First-principles data

elementary step CH3NH2* + * → CH3* + NH2* on Ru(10-11) by harmonic transition-state theory on r2SCAN+rVV10//rev-vdW-DF2 (remark: the same calculation in rev-vdW-DF2 missed its lab check on barriers) -> log10 of the forward rate constant in s⁻¹ at 200 °C -4.2, log10 of the forward rate constant in s⁻¹ at 300 °C -1.2, log10 of the forward rate constant in s⁻¹ at 400 °C 1.0, log10 k_b (s⁻¹ per site, unit coverages) at 300 °C -10.4, log10 γ at 300 °C, γ = reaction probability per gas-surface collision -4.5
the reaction ZrI4* + Si* → ZrI3* + SiI* on Si-terminated ZrSi2(021) (axes c < a < b) by harmonic transition-state theory on optB88-vdW//rev-vdW-DF2 (remark: the same calculation in rev-vdW-DF2 missed its lab check on barriers) -> log10(k_f/s⁻¹) at 200 °C, per site at unit coverages 8.6, log10(k_f/s⁻¹) at 300 °C, per site at unit coverages 9.2, log10(k_f/s⁻¹) at 400 °C, per site at unit coverages 9.6, log10 k_b (s⁻¹ per site, unit coverages) at 300 °C 7.4
formation of cyclo[CCHCHCHCH]* and H* from a chemisorbed Cp ligand on Mo(321) by harmonic transition-state theory on rev-vdW-DF2 (remark: this method missed its lab check on barriers) -> log10 of the forward rate constant in s⁻¹ at 200 °C 6.9, log10 of the forward rate constant in s⁻¹ at 300 °C 8.0, log10 of the forward rate constant in s⁻¹ at 400 °C 8.7, log10 k_b (s⁻¹ per site, unit coverages) at 300 °C 5.0
reaction Co(CH3NC(CH3)NCH2)(Me-amd)* → Co(Me-amd)* + CH3NC(CH3)NCH2* on Co(0001), Me-amd: N,N'-dimethylacetamidinate by harmonic transition-state theory on r2SCAN+rVV10//rev-vdW-DF2 (remark: the same calculation in rev-vdW-DF2 missed its lab check on barriers; its magnetic state may differ from rev-vdW-DF2's) -> log10 of the forward rate constant in s⁻¹ at 200 °C 9.1, log10 of the forward rate constant in s⁻¹ at 300 °C 10.0, log10 of the forward rate constant in s⁻¹ at 400 °C 10.7, log10 k_b (s⁻¹ per site, unit coverages) at 300 °C 5.3